First-principles data

formula & symmetry & case & theory & remark & result \\
\hline
Nb & Im-3m & free-standing 0.45 nm diameter [110] nanowire, 4 atoms per repeat, 300 K, current along the wire & RPBE on rescaled r2SCAN geometries & not checked against measurements; run without spin, though it may be magnetic & ballistic conductance at E − EF = +0.1 eV 4.23 G₀ \\
Pd2Al3 & P-3m1 & free-standing 0.63 nm diameter [0001] nanowire, 10 atoms per repeat, as Al6Pd4, 300 K, current along the wire & RPBE on rescaled r2SCAN geometries & not checked against measurements; gapped, so only thermal carriers conduct and the value is very unsure & ballistic conductance 0.0162 G₀; ballistic conductance per unit cross-sectional area 0.0040 ×10¹⁵ S/m²; area-normalized ballistic conductance relative to bulk 0.0087; electrical conductivity normalized to the bulk value for the same constant relaxation time 0.0039 \\
AlPt & P2₁3 & freestanding [100]-oriented nanowire, 2.1 nm in diameter,, wire stoichiometry Al₅₈Pt₅₈, 116 atoms in the 1D unit cell, temperature 300 K, axial current flow & RPBE on rescaled r2SCAN geometries & not checked against measurements; the k-mesh may miscount a channel & ballistic conductance 7.76 G₀; ballistic conductance per unit cross-sectional area 0.170 ×10¹⁵ S/m²; area-normalized ballistic conductance relative to bulk 0.732; electrical conductivity normalized to the bulk value for the same constant relaxation time 0.236 \\
AlNb₃ & Pm3̄n & freestanding [111]-oriented nanowire, 0.63 nm in diameter,, wire stoichiometry Al₄Nb₁₂, 16 atoms in the 1D unit cell, temperature 300 K, axial current flow & PBEsol + non-self-consistent spin-orbit coupling on rescaled r2SCAN geometries & not checked against measurements; partly reconstructed from the ideal cut; functionals differ widely on its moments; its moments gain little, and may vanish with more k-points; gapped, so only thermal carriers conduct and the value is very unsure & ballistic conductance 0.415 G₀; ballistic conductance per unit cross-sectional area 0.104 ×10¹⁵ S/m²; area-normalized ballistic conductance relative to bulk 0.110; electrical conductivity normalized to the bulk value for the same constant relaxation time 0.0462 \\
Al₃Ru₂ & I4/mmm & freestanding [110]-oriented nanowire, 0.63 nm in diameter,, wire stoichiometry Al₆Ru₄, 10 atoms in the 1D unit cell, temperature 300 K, axial current flow & PBEsol on rescaled r2SCAN geometries & not checked against measurements & ballistic conductance at E − EF = -0.2 eV 4.86 G₀; ballistic conductance at E − EF = -0.1 eV 4.70 G₀; ballistic conductance at E − EF = +0.1 eV 4.69 G₀; ballistic conductance at E − EF = +0.2 eV 4.78 G₀ \\
Al₃Hf & I4/mmm & freestanding [001]-oriented nanowire, 0.77 nm in diameter,, D0₂₂ structure, 24 atoms per repeat, Al₁₈Hf₆, 300 K, current along the wire axis & PBEsol + non-self-consistent spin-orbit coupling on rescaled r2SCAN geometries & not checked against measurements; partly reconstructed from the ideal cut; functionals differ widely on its moments; its moments gain little, and may vanish with more k-points; very sensitive to the Fermi level & ballistic conductance at E − EF = -0.2 eV 1.84 G₀; ballistic conductance at E − EF = -0.1 eV 2.01 G₀; ballistic conductance at E − EF = +0.1 eV 1.18 G₀; ballistic conductance at E − EF = +0.2 eV 1.26 G₀ \\
Al₃Os₂ & I4/mmm & freestanding [100]-oriented nanowire, 0.75 nm in diameter,, wire stoichiometry Al₆Os₄, 10 atoms in the 1D unit cell, temperature 300 K, axial current flow & RPBE on rescaled r2SCAN geometries & not checked against measurements; functionals differ widely on its moments & ballistic conductance 4.93 G₀; ballistic conductance per unit cross-sectional area 0.847 ×10¹⁵ S/m²; area-normalized ballistic conductance relative to bulk 1.58; electrical conductivity normalized to the bulk value for the same constant relaxation time 0.981; fraction of the ballistic conductance carried by the more conductive spin channel 50 % \\
OsSi & Pm3̄m & freestanding [111]-oriented nanowire, 0.87 nm in diameter,, wire stoichiometry Os₁₂Si₁₂, 24 atoms in the 1D unit cell, temperature 300 K, axial current flow & PBEsol + non-self-consistent spin-orbit coupling on rescaled r2SCAN geometries & not checked against measurements & ballistic conductance at E − EF = -0.2 eV 7.81 G₀; ballistic conductance at E − EF = -0.1 eV 8.11 G₀; ballistic conductance at E − EF = +0.1 eV 5.47 G₀; ballistic conductance at E − EF = +0.2 eV 4.64 G₀ \\
Ti & P63/mmc & free-standing 0.78 nm diameter [10-10] nanowire, 14 atoms per repeat, 300 K, current along the wire & r²SCAN & not checked against measurements; partly reconstructed from the ideal cut; a lower magnetic state may have been missed; magnetic here, unlike the bulk, perhaps spuriously; functionals differ widely on its moments & ballistic conductance at E − EF = -0.2 eV 6.72 G₀; ballistic conductance at E − EF = -0.1 eV 5.65 G₀; ballistic conductance at E − EF = +0.1 eV 3.47 G₀; ballistic conductance at E − EF = +0.2 eV 3.28 G₀ \\
Al₂Pt & Fm3̄m & freestanding [110]-oriented nanowire, 0.56 nm in diameter,, wire stoichiometry Al₄Pt₂, 6 atoms in the 1D unit cell, temperature 300 K, axial current flow & RPBE on rescaled r2SCAN geometries & not checked against measurements; partly reconstructed from the ideal cut; very sensitive to the Fermi level & ballistic conductance at E − EF = -0.2 eV 1.18 G₀; ballistic conductance at E − EF = -0.1 eV 1.25 G₀; ballistic conductance at E − EF = +0.1 eV 3.45 G₀; ballistic conductance at E − EF = +0.2 eV 2.27 G₀ \\
Al₂Cu & I4/mcm & freestanding [110]-oriented nanowire, 1.48 nm in diameter,, wire stoichiometry Al₆₈Cu₃₄, 102 atoms in the 1D unit cell, temperature 300 K, axial current flow & r²SCAN & not checked against measurements & ballistic conductance at E − EF = +0.2 eV 11.8 G₀ \\
Mo₃Si & Pm3̄n & freestanding [110]-oriented nanowire, 0.87 nm in diameter,, wire stoichiometry Mo₂₁Si₇, 28 atoms in the 1D unit cell, temperature 300 K, axial current flow & RPBE on rescaled r2SCAN geometries & not checked against measurements & ballistic conductance 2.70 G₀; ballistic conductance per unit cross-sectional area 0.348 ×10¹⁵ S/m²; area-normalized ballistic conductance relative to bulk 0.456; electrical conductivity normalized to the bulk value for the same constant relaxation time 0.214 \\
Al₂Au & Fm3̄m & freestanding [110]-oriented nanowire, 1.49 nm in diameter,, wire stoichiometry Al₂₇Au₁₄, 41 atoms in the 1D unit cell, temperature 300 K, axial current flow & PBEsol on rescaled r2SCAN geometries & not checked against measurements; partly reconstructed from the ideal cut & ballistic conductance at E − EF = -0.2 eV 11.0 G₀; ballistic conductance at E − EF = -0.1 eV 10.5 G₀; ballistic conductance at E − EF = +0.1 eV 13.2 G₀; ballistic conductance at E − EF = +0.2 eV 12.7 G₀ \\
Si₂Ta & P6₂22 & freestanding [101̄0]-oriented nanowire, 0.82 nm in diameter,, wire stoichiometry Ta₁₀Si₂₀, 30 atoms in the 1D unit cell, temperature 300 K, axial current flow & PBEsol + non-self-consistent spin-orbit coupling on rescaled r2SCAN geometries & not checked against measurements & ballistic conductance at E − EF = -0.2 eV 2.98 G₀; ballistic conductance at E − EF = -0.1 eV 3.11 G₀; ballistic conductance at E − EF = +0.1 eV 2.62 G₀; ballistic conductance at E − EF = +0.2 eV 3.05 G₀ \\
AlCu₃ & Pmmn & freestanding [010]-oriented nanowire, 0.6 nm in diameter,, with a the shorter of a and b, 12 atoms per period, composition Al₃Cu₉, 300 K, current flowing along the wire & RPBE on rescaled r2SCAN geometries & not checked against measurements; partly reconstructed from the ideal cut & ballistic conductance 4.36 G₀; ballistic conductance per unit cross-sectional area 1.15 ×10¹⁵ S/m²; area-normalized ballistic conductance relative to bulk 1.20; electrical conductivity normalized to the bulk value for the same constant relaxation time 0.903 \\
AlOs & Pm3̄m & freestanding [110]-oriented nanowire, 0.99 nm in diameter,, wire stoichiometry Al₁₂Os₁₂, 24 atoms in the 1D unit cell, temperature 300 K, axial current flow & r²SCAN & not checked against measurements; partly reconstructed from the ideal cut; very sensitive to the Fermi level & ballistic conductance 1.33 G₀; ballistic conductance per unit cross-sectional area 0.135 ×10¹⁵ S/m²; area-normalized ballistic conductance relative to bulk 0.0993; electrical conductivity normalized to the bulk value for the same constant relaxation time 0.0252 \\